1. InSn2 (No. 139): HSE06 density of states within about 0.2 eV of the Fermi energy 0.468 states/eV per atom
2. SnGeTe3 (Ima2), (010) surface, 12.6 Å film: HSE12 (remark: doubtful) density of states within about 0.2 eV of the Fermi energy 0.213 states/eV per atom
3. SrNi4P2 (P42/mnm), (001) surface, 5.2 Å film: r2SCAN (remark: doubtful) density of states within about 0.2 eV of the Fermi energy 0.705 states/eV per atom
4. FeCoNi, (001)-oriented film, about 11 Å thick (on the ordered crystal's own axes), with Al for the outermost Fe: PBEsol (remark: doubtful) density of states within about 0.2 eV of the Fermi energy 1.065 states/eV per atom
5. Y3Ru2Zn (P4/mmm), (110) surface, 7.2 Å film: PBEsol density of states within about 0.2 eV of the Fermi energy 0.964 states/eV per atom
6. MgAg3, (0001)-oriented film, about 7 Å thick, with Cu for the outermost Ag: r2SCAN (remark: doubtful) density of states within about 0.2 eV of the Fermi energy 0.625 states/eV per atom
7. Ba2CuO3(100) surface (No. 71), 9.4 Å film: LDA density of states within about 0.2 eV of the Fermi energy 0.272 states/eV per atom
8. Ti2NbMo3(010) surface (No. 38), 4.4 Å film: LDA (remark: doubtful) density of states within about 0.2 eV of the Fermi energy 1.393 states/eV per atom
9. Sc3ZnAl2(110) surface (No. 123), 4.6 Å film: HSE06 density of states within about 0.2 eV of the Fermi energy 0.684 states/eV per atom
10. PtCu2Al(100) surface (No. 119), 3.7 Å film: HSE06 (remark: doubtful) density of states within about 0.2 eV of the Fermi energy 0.324 states/eV per atom
11. Pd3In (No. 59): HSE06 density of states within about 0.2 eV of the Fermi energy 0.281 states/eV per atom
12. MgLa2P2, (100)-oriented film, about 12 Å thick (on the ordered crystal's own axes), with Y for the outermost La: PBEsol+SOC density of states within about 0.2 eV of the Fermi energy 0.541 states/eV per atom
13. NbNi2Al3 (P4/mmm): HSE06 density of states within about 0.2 eV of the Fermi energy 0.266 states/eV per atom
14. Fe5Sn (P-3m1), (10-10) surface, 7.1 Å film: HSE06 density of states within about 0.2 eV of the Fermi energy 0.372 states/eV per atom, spin polarization near the Fermi level -42.55 %, maximum spin magnetic moment on a single atom 3.058 Bohr magnetons
15. TiCrC(11-20) surface (No. 160), 5.9 Å film: WC density of states within about 0.2 eV of the Fermi energy 0.831 states/eV per atom
16. YNi2CuGa4(11-20) surface (No. 166), 8.1 Å film: PBEsol (remark: doubtful) density of states within about 0.2 eV of the Fermi energy 0.456 states/eV per atom
17. Ni5SnSe2 (No. 139), freestanding sheet, 2 layers: r2SCAN density of states within about 0.2 eV of the Fermi energy 0.583 states/eV per atom
18. VCr5(100) surface (No. 65), 12.0 Å film: PBEsol density of states within about 0.2 eV of the Fermi energy 0.786 states/eV per atom
19. LaSc2Al3 (No. 123): PBEsol density of states within about 0.2 eV of the Fermi energy 0.511 states/eV per atom, GH 39.02 GPa, polycrystalline Young's modulus (Hill) 98.60 GPa, second-order elastic constant C11 84.37 GPa, second-order elastic constant C12 59.76 GPa, second-order elastic constant C13 60.19 GPa
20. TaWS3Se (Cm), sheet, 3 layers: r²SCAN+D3(BJ) density of states within about 0.2 eV of the Fermi energy 0.439 states/eV per atom
21. Sc4Zr5(110) surface (No. 139), 6.7 Å film: HISS density of states within about 0.2 eV of the Fermi energy 1.373 states/eV per atom
22. Y3GeTe2 (P-3m1), (11-20) surface, 8.5 Å film: r²SCAN+SOC density of states within about 0.2 eV of the Fermi energy 0.488 states/eV per atom
23. LaSb(110) surface (No. 123), 8.8 Å film: LDA (remark: doubtful) density of states within about 0.2 eV of the Fermi energy 0.546 states/eV per atom
24. LaPtGe3 (P2/m), (110) surface, 12.0 Å film: PBEsol density of states within about 0.2 eV of the Fermi energy 0.365 states/eV per atom
25. RuRhZnSn (No. 216): SOGGA density of states within about 0.2 eV of the Fermi energy 0.307 states/eV per atom, mean magnitude of the group velocity on the Fermi surface 7.391 10⁵ m/s
26. Cu4As(100) surface (No. 87), 8.7 Å film: PBEsol density of states within about 0.2 eV of the Fermi energy 0.353 states/eV per atom
27. AgCu5(010) surface (No. 38), 7.9 Å film: r2SCAN density of states within about 0.2 eV of the Fermi energy 0.335 states/eV per atom
28. NbCo2Al3(110) surface (No. 123), 6.0 Å film: MS-PBEl density of states within about 0.2 eV of the Fermi energy 0.884 states/eV per atom
29. LaY3In2, (110)-oriented film, about 9 Å thick ({10-10} on the underlying hexagonal axes): MS-PBEl density of states within about 0.2 eV of the Fermi energy 0.898 states/eV per atom
30. Ta4Rh5 (I4/mmm), (100) surface, 16.8 Å film: r²SCAN+SOC density of states within about 0.2 eV of the Fermi energy 0.763 states/eV per atom
31. Rh2Al3(10-10) surface (No. 164), 10.8 Å film: LDA (remark: doubtful) density of states within about 0.2 eV of the Fermi energy 0.476 states/eV per atom
32. LaScAgGa (F-43m), (110) surface, 10.1 Å film: HSE06 density of states within about 0.2 eV of the Fermi energy 0.586 states/eV per atom